DFT results

DFT-r2SCAN gives the Ge-on-Si(001) heterointerface a VBO (Ge relative to Si) of 0.81 eV and a CBO (Ge relative to Si) of 0.32 eV.
r2SCAN+rVV10 predicts that Fm-3m VH2(111) on F-43m GaAs(111)B has a shortest distance across the interface of 2.15 Å and an interface dipole barrier of -1.16 eV.
DFT-r2SCAN predicts that NbIr3 in contact with SiGe(110) has an interface energy per unit area of 0.55 J m⁻².
r2SCAN+rVV10 predicts that BaH2(100) (Pnma) on a PbZrO3(100) (Pbam) substrate has a work of separation (WoS) of 0.90 J m⁻², a shortest distance across the interface of 2.11 Å and an interface dipole barrier of 0.40 eV.
DFT-r2SCAN gives Ge_Ga at the Pt(001)/GaN(0001) interface (1.42×10¹⁴ atoms/cm²) (remark: the cell has a built-in field; a lone dopant may differ; an idealized interface; this method failed its lab check on Si and Ge) an electron barrier height of 1.40 eV and a valence-band Schottky barrier of 0.95 eV.
r2SCAN+rVV10 gives YOF(0001) (R-3m) on an Ag3AsS4(010) (Pmn2_1) substrate a work of separation (WoS) of 0.40 J m⁻², a shortest distance across the interface of 2.61 Å and an interface dipole barrier of -0.20 eV.
r2SCAN+rVV10 with HSE06 band edges gives Rh2P(111) (Fm-3m) on top of Ga7Te10(01-12) (R32) (remark: this method failed a lab check: a barrier's change between two metals on one substrate) a ΦBn of 0.96 eV and a ΦBp of 0.53 eV.
r2SCAN with HSE06 band edges gives Au in contact with ZnSe(001) (remark: this method failed a lab check: a barrier's change between two contacts on one III–V crystal; this method failed a lab check: a barrier's change between two nitrides or other such compounds on Si or Ge) a ΦBn of 1.17 eV and a ΦBp of 1.12 eV. In experiments on Au on ZnSe, the Schottky barrier for electrons is 1.36 eV (300 K, n-type) and the Schottky barrier for holes is 1.34 eV (interface Fermi level relative to valence band maximum).
r2SCAN with HSE06 band edges gives Sc on F-terminated diamond(001) (remark: this method failed its lab check) a ΦBn of 0.51 eV and a ΦBp of 4.78 eV.
DFT-HSE06 predicts that tellurium occupying the arsenic site at the boundary between the AlAs layer and the underlying GaAs(001) (1.56×10¹⁴ atoms/cm²) has an energy difference ΔE (As site in the bulk-like region of GaAs minus main interfacial site) of -0.02 eV, a relative energy ΔE at the substitutional As site in the third atomic layer of GaAs (main interface site taken as zero) of 0.00 eV, a total energy with the impurity replacing As in the first atomic layer of GaAs minus that with it at the main interface site of 0.01 eV and an energy difference ΔE (As site in the bulk-like region of AlAs minus main interfacial site) of -0.03 eV.
DFT-r2SCAN predicts that largely disordered LaPt on amorphous ZrO2 with 7 O/nm² between them (remark: a learned potential made the glass; this method failed its lab check) has an eWF of 3.770 eV.
r2SCAN+rVV10 with dielectric-dependent hybrid r2SCAN band edges predicts that the InGaP2(100) (P-4m2) [zincblende (110)]/Ga2AsP(100) (P-4m2) [zincblende (110)] heterointerface (remark: not checked against measurements) has a VBO (InGaP2 relative to Ga2AsP) of -0.16 eV and a CBO (InGaP2 relative to Ga2AsP) of -0.11 eV.